Calculated properties

NiMn (R-3m)
functional: DFT-LDA
mass density: 9.444 g/cm³
mean nearest-neighbour (NN) spacing: 2.399 angstrom
length of lattice vector a: 2.399 angstrom
cell parameter along the c axis: 12.03 angstrom
Mn-site bond length averaged over the 12 nearest neighbours: 2.418 angstrom

InAl7N8 (P4/mmm)
functional: GGA-PBEsol
mass density: 4.817 g/cm³
mean nearest-neighbour (NN) spacing: 1.996 angstrom
length of lattice vector a: 2.941 angstrom
cell parameter along the c axis: 16.57 angstrom
In-site bond length averaged over the 6 nearest neighbours: 2.164 angstrom

B2 CoFe (Pm-3m), -2% axial strain in the [110] direction
functional: GGA-PBE
mass density: 8.373 g/cm³
mean nearest-neighbour (NN) spacing: 2.440 angstrom
shortest center-to-vertex distance in the Fe coordination polyhedron: 2.440 angstrom
longest Fe–neighbour distance in the first coordination sphere: 2.469 angstrom
average transverse strain: 0.618 %
measured: unstrained CoFe (wairauite, Pm-3m): density 8.23 g/cm³ (calculated from X-ray cell)

WGePbO6 (P2)
functional: GGA-PBEsol
mass density: 4.990 g/cm³
mean nearest-neighbour (NN) spacing: 1.796 angstrom
length of lattice vector a: 5.851 angstrom
b-axis lattice constant: 5.527 angstrom
cell parameter along the c axis: 5.946 angstrom
angle β between the conventional lattice vectors a and c: 104.4 deg

hcp Cu
functional: GGA-PBEsol
remark: doubtful
mass density: 9.316 g/cm³
measured: Cu (Fm-3m): density 8.93 g/cm³ (wire)

Ga5AlSb6 (Pm)
functional: GGA-PBEsol
mass density: 5.333 g/cm³
mean nearest-neighbour (NN) spacing: 2.648 angstrom
length of lattice vector a: 7.493 angstrom
b-axis lattice constant: 4.336 angstrom
cell parameter along the c axis: 10.60 angstrom
angle β between the conventional lattice vectors a and c: 90.09 deg

Al2ScN3 (P3m1)
functional: GGA-PBEsol
mass density: 3.349 g/cm³
mean nearest-neighbour (NN) spacing: 1.921 angstrom
length of lattice vector a: 3.235 angstrom
cell parameter along the c axis: 15.42 angstrom
Sc-site bond length averaged over the 4 nearest neighbours: 2.037 angstrom

TaTiSiGe (Pmm2)
functional: GGA-PBEsol
mass density: 8.861 g/cm³
mean nearest-neighbour (NN) spacing: 2.595 angstrom
length of lattice vector a: 3.574 angstrom
b-axis lattice constant: 3.762 angstrom
cell parameter along the c axis: 4.593 angstrom
Ta-site bond length averaged over the 12 nearest neighbours: 2.824 angstrom

NbV2O6 (P-3m1)
functional: GGA-PBE
mass density: 5.593 g/cm³
mean nearest-neighbour (NN) spacing: 2.030 angstrom
length of lattice vector a: 3.452 angstrom
cell parameter along the c axis: 8.366 angstrom
V-site bond length averaged over the 8 nearest neighbours: 2.118 angstrom

Ti (Fm-3m)
functional: GGA-PBE
mass density: 4.590 g/cm³
mean nearest-neighbour (NN) spacing: 2.904 angstrom
length of lattice vector a: 4.107 angstrom
Ti-site bond length averaged over the 12 nearest neighbours: 2.904 angstrom
measured: Ti (P63/mmc): density 4.5 g/cm³ (wire); Ti (fcc, Fm-3m): a = 4.02 Å (film, nanostructure, nanocrystalline, initial growth stage, ion-beam sputtered)

TaAs (Fm-3m)
functional: GGA-PBE
mass density: 11.61 g/cm³
mean nearest-neighbour (NN) spacing: 2.635 angstrom
length of lattice vector a: 5.270 angstrom
minimum distance from Ta to any other atom: 2.635 angstrom

rock-salt NaCl
functional: GGA-PBEsol
mass density: 2.198 g/cm³
mean nearest-neighbour (NN) spacing: 2.805 angstrom
length of lattice vector a: 5.611 angstrom
Cl-site bond length averaged over the 6 nearest neighbours: 2.805 angstrom
measured: density 2.163 g/cm³ (halite, at STP), a = 5.64 Å (halite)